Within LDA, MgGeAs2 [P3m1] is found to have a formation energy of -0.11 eV/atom.